Calculated properties

We ran mTASK on BaLaNO (space group R3m, no. 160) (-0.8% biaxial strain in the (0001) plane) and found that its theoretical smallest direct gap is 2.137 eV.
When Al5As4Sb (space group I-4, no. 82) (+2.25% uniaxial strain along [001], other dimensions held) is calculated with HSE06, the theoretical smallest direct gap is 2.336 eV, the direction-averaged hole mass m_h (harmonic mean) is 0.250 m_e, the strain energy per atom is 4.052 meV per atom and the axial stress under uniaxial loading (tensile positive) is 2.397 GPa.
When KYbBr3 (space group Pm-3m, no. 221) (+1.5% biaxial strain in the (111) plane) is calculated with HSE06 (remark: 4f levels left out), the theoretical smallest direct gap is 5.270 eV, the direction-averaged hole mass m_h (harmonic mean) is 1.355 m_e and the mean in-plane stress (negative in compression) is 0.444 GPa.
We ran PBEsol on Cd6ZnTe7 (space group R3m) and found that its theoretical smallest direct gap is 0.607 eV.
When In2AlBN4 (space group R3m, no. 160) is calculated with r²SCAN, the theoretical smallest direct gap is 0.892 eV.
We ran HSE06 on TlAsP2Se6 (space group P2_1, no. 4) and found that its theoretical smallest direct gap is 1.884 eV.
When Pb4Zn2Se3Te3 (space group C2/m, no. 12) is calculated with revM06, the theoretical smallest direct gap is 2.480 eV.
When RbBaCl3 (space group P4/mbm, no. 127) is calculated with rSCAN, the theoretical smallest direct gap is 5.116 eV.
We ran LDA on CaInI3 (space group R3m, no. 160) and found that its theoretical smallest direct gap is 3.329 eV.
When Rb2CdPbTe4 (space group I-42m) (on the lattice of Rb2CdGeTe4) is calculated with HSE06, the theoretical smallest direct gap is 1.181 eV.
When Ag2In2Te3S (space group C2, no. 5) is calculated with PBEsol (remark: doubtful: the gap is so narrow that the bands may be crossed or inverted), the theoretical smallest direct gap is 0.111 eV.
When Ba4ZnO5 (space group I4, no. 79) is calculated with PBEsol, the theoretical smallest direct gap is 2.322 eV.